Simulation summary

With r²SCAN, we obtain for kesterite-type Cu$_2$ZnGeTe$_4$ (+1% biaxial strain in the (110) plane) an energy relative to the unstrained cell of 1.780 meV/atom and a mean in-plane stress, positive in tension of 1.039 GPa.
Calculations on Zn$_3$S$_2$Se (space group P3m1) (+3% biaxial strain in the (0001) plane) with PET-OMAD-S+D3(BJ) (machine-learned potential) yield an energy relative to the unstrained cell of 15.93 meV/atom and a mean in-plane stress, positive in tension of 4.192 GPa.
With SCAN+rVV10, we obtain for WO$_3$ (tungsten oxide) (space group P$\bar{4}$2$_1$m) (-1.5% biaxial strain in the (001) plane) an energy relative to the unstrained cell of 5.777 meV/atom and a mean in-plane stress, positive in tension of -3.768 GPa.
Calculations on Gd$_2$BiO$_2$ (gadolinium bismuth oxide) (space group I4/mmm) (-2% biaxial strain in the (001) plane) with CHGNet 0.3.0 (machine-learned potential) yield an energy relative to the unstrained cell of 9.171 meV/atom and a mean in-plane stress, positive in tension of -3.510 GPa.